Calculated properties

Within r2SCAN + SOC, Y3Ir [Pnma] (r2SCAN structure, axes c < a < b) is found to have a Sharvin conductance per unit area through the (001) plane of 0.111 ×10¹⁵ S/m², a Sharvin conductance per unit area through the (100) plane of 0.103 ×10¹⁵ S/m², a Sharvin conductance per unit area through the (010) plane of 0.103 ×10¹⁵ S/m², a Sharvin conductance per unit area through the (110) plane of 0.103 ×10¹⁵ S/m², a Sharvin conductance per unit area through the (101) plane of 0.108 ×10¹⁵ S/m² and a Sharvin conductance per unit area through the (011) plane of 0.112 ×10¹⁵ S/m². CuAu-type MgIn (DFT-r2SCAN optimised crystal structure) was studied in LAK, where its Sharvin conductance per unit area through the (001) plane equals 0.865 ×10¹⁵ S/m², its Sharvin conductance per unit area through the (100) plane equals 0.897 ×10¹⁵ S/m², its Sharvin conductance per unit area through the (110) plane equals 0.986 ×10¹⁵ S/m², its Sharvin conductance per unit area through the (101) plane equals 0.889 ×10¹⁵ S/m² and its Sharvin conductance per unit area through the (111) plane equals 0.974 ×10¹⁵ S/m².